First-principles data

| formula | system | functional | remark | result |
|---|---|---|---|---|
| thermal ALD of iridium on the Ir(111) surface by sequential exposure to dicarbonyl(cyclopentadienyl)iridium(I) and H2O2 | doses: 10 Pa for 2 s then 100 Pa for 10 s, with 5 s purges | a mean-field microkinetic model on rev-vdW-DF2 (worse than guessing on published processes) | this model missed its lab check; the precursor already loosens a ligand as it lands; the model has no sink for the precursor's carbon, so any that stays limits growth; no growth of Ir, with solid IrO2 favoured; that may be false, as this functional puts deposition too far uphill | net Ir growth per cycle (200 °C) 0.00 atoms/nm² |
| lone rhodium (Rh) atom on free-standing monolayer hexagonal BN with a single B vacancy whose 3 surrounding atoms are O-substituted | - | RPBE on r²SCAN+rVV10 geometries | not checked against measurements; a trap on the path costs more to leave | barrier to pass through the sheet from where it lands 1.04 eV |
| gas-phase dissociation BCpCl2 → BCl2 + Cp | - | r²SCAN-D4//ωB97X-D3(BJ) | not checked against measurements | bond dissociation energy at 0 K 3.31 eV |
| ionizing collision of an electron with a free CHBrI2 molecule producing CHBrI + I⁺ + 2e | - | B2GP-PLYP-D3(BJ)//ωB97X-D3(BJ) | this method's mean absolute error is over its lab check's limit | thermochemical threshold energy at 0 K 12.20 eV |
| otherwise hydrogen-covered (0001) face of 4H-SiC with bilayer steps | reaction CH3* → CH3(g) (desorption of a radical) at a surface C atom at a step's edge, H on an adjacent C, 2.62 nm² surface cell | HSE06-D3(BJ)//r²SCAN+rVV10 | not checked against measurements | desorption energy 3.53 eV |
| amorphous SiOₓ with x = 1.75 (modelled as Si40O70) | reaction Si-O + NH3 → Si-NH2 + H-O of one molecule with one Si-O bond, at one 1.63 Å bond picked for a low transition state, with the attacked Si bonded to 4 O, and the leaving O to 2 Si at an angle of 140° to the bond | r²SCAN+rVV10 | not checked against measurements; the glass is a bond-switching model | energy of the molecule beside the bond before it reacts (relative to the free gas and the empty glass) -0.62 eV |
| N2H4/c-TaN(100), clean surface, distorted | undissociated, 0.65 molecules/nm² | rev-vdW-DF2 | the same calculation in r2SCAN+rVV10 missed its lab check; the thin slab distorts; the surface is metastable, as it has a lower form | adsorption energy (negative if bound) -1.76 eV |
| gas-phase dissociation GaH2(OiPr) → GaH(OiPr) + H | - | r²SCAN-D4//ωB97X-D3(BJ) | not checked against measurements | bond dissociation energy at 0 K 3.24 eV |
| the aqueous reaction CH3C(O)OOH + GeH2(OH)(SnH3) → CH3COOH + GeH2(OH)(OSnH3) | undissociated molecules at 1 mol/L in pure water, no explicit solvent | DLPNO-CCSD(T)/CBS//B3LYP-D4 plus ωB97M-V/SMD solvation | checked against only a few measurements | Gibbs energy of reaction at 25 °C -371.9 kJ/mol |
| Hf-doped wurtzite GaN with Hf on 18.8% of cation sites and charge-compensating vacancies on 6.25% of cation sites | zero stress, one Ga36Hf9N48 SQS supercell, best unconstrained minimum-energy path found for switching 48 f.u. | HSE06 on r²SCAN+rVV10 geometries | - | theoretical band gap (at the transition state) 2.20 eV |
| gas-phase ligand exchange Cu(Me-amd) + SiH2Cl2 → CuCl + SiH2ClN(C(CH3)(NCH3))(CH3) | Me-amd: N,N'-dimethylacetamidinate | PW6B95-D3(BJ)//ωB97X-D3(BJ) | not checked against measurements | reaction enthalpy at 298 K -65.0 kJ/mol |
| otherwise bare Y2O3(111) slab in the bixbyite structure carrying 4.6 adsorbed HCl per nm² | reaction HCl(g) → HCl(surface, split or whole), 1.94 nm^2 surface supercell | RPA@PBEsol//r²SCAN+rVV10 | not checked against measurements; a rebuilt layer, which a real surface needn't reach | mean reaction energy (from zero up to this coverage) -2.40 eV |
| hydroxylated m-ZrO2(-111) slab carrying 4.5 bridging OH per nm² | tricarbonyl(trimethylenemethane)ruthenium adsorbed on a full inhibitor layer of trimethoxy(propyl)silane (bound by Si(nPr)(OMe)3 + H* → SiC5H13O2* + CH4O; 2.3 per nm²), simulation cell cross-section 1.33 nm² | HSE06-D3(BJ)//r²SCAN+rVV10 | not checked against measurements; includes a rearrangement of the surface | molecular adsorption energy (negative if bound) -0.58 eV |
| BCl3 on Si(100)(2×1) with a single NH2 and a single H on each dimer, the NH2 groups aligned on one side of the row | undissociated, 0.85 molecules/nm² | r²SCAN+rVV10 | not checked against measurements | adsorption energy (negative if bound) -1.49 eV |
| surface reaction RuF5* + AlH3* ⟶ AlH3F* + RuF4* on the Al-terminated RuAl(100) slab | - | RPBE//rev-vdW-DF2 | this method puts whole depositions too far uphill | reaction energy (each species adsorbed separately) -2.24 eV |
| bond-breaking step that turns adsorbed CH3C(CH2)CH2 into adsorbed CH3C(CH)CH2 plus hydrogen adatom on Al/Sc-terminated Al3Sc(111) | - | harmonic transition-state theory on r²SCAN+rVV10//rev-vdW-DF2 | the same calculation in rev-vdW-DF2 missed its lab check on barriers | log10 of the forward rate constant in s⁻¹ (200 °C) 5.1; log10 of the forward rate constant in s⁻¹ (300 °C) 6.4; log10 of the forward rate constant in s⁻¹ (400 °C) 7.3; log10 of the backward rate constant in s⁻¹ (300 °C, per site at unit coverages) 2.4 |